Within r2SCAN + spin-orbit coupling, CaBi2S2F4 in I4/mmm is found to have a spin-splitting energy ΔE (VB) of 0.00 meV, a spin-splitting coefficient α_VB of 0.00 eV Å, an energy separation of the spin-split conduction bands of 0.00 meV and a conduction-band spin-splitting coefficient α of 0.00 eV Å. C12H24N6O6S4 in P-1, triclinic was studied in r2SCAN + spin-orbit coupling, where its spin-splitting energy ΔE (VB) equals 0.00 meV, its spin-splitting coefficient α_VB equals 0.00 eV Å, its energy separation of the spin-split conduction bands equals 0.00 meV and its conduction-band spin-splitting coefficient α equals 0.00 eV Å. CsLi2(OH)3 in P21/m, monoclinic was studied in r2SCAN + spin-orbit coupling, where its spin-splitting energy ΔE (VB) equals 0.00 meV, its spin-splitting coefficient α_VB equals 0.00 eV Å, its energy separation of the spin-split conduction bands equals 0.00 meV and its conduction-band spin-splitting coefficient α equals 0.00 eV Å. LaY15O24 in C2, monoclinic was studied in r2SCAN + spin-orbit coupling, where its spin-splitting energy ΔE (VB) equals 10 meV and its energy separation of the spin-split conduction bands equals 0.00 meV. Cs2Hf2O5 in C2/m, monoclinic was studied in r2SCAN + spin-orbit coupling, where its spin-splitting energy ΔE (VB) equals 0.00 meV, its spin-splitting coefficient α_VB equals 0.00 eV Å, its energy separation of the spin-split conduction bands equals 0.00 meV and its conduction-band spin-splitting coefficient α equals 0.00 eV Å. C18H17N3O in P21, monoclinic was studied in r2SCAN + spin-orbit coupling, where its spin-splitting energy ΔE (VB) equals 0.00 meV and its energy separation of the spin-split conduction bands equals 0.00 meV. P2Se7 in P-1, triclinic was studied in r2SCAN + spin-orbit coupling, where its spin-splitting energy ΔE (VB) equals 0.00 meV, its spin-splitting coefficient α_VB equals 0.00 eV Å, its energy separation of the spin-split conduction bands equals 0.00 meV and its conduction-band spin-splitting coefficient α equals 0.00 eV Å. Within r2SCAN + spin-orbit coupling, ordered Cs0.5Li0.5HgBr3 in R-3, rhombohedral is found to have a spin-splitting energy ΔE (VB) of 0.00 meV, a spin-splitting coefficient α_VB of 0.00 eV Å, an energy separation of the spin-split conduction bands of 0.00 meV and a conduction-band spin-splitting coefficient α of 0.00 eV Å.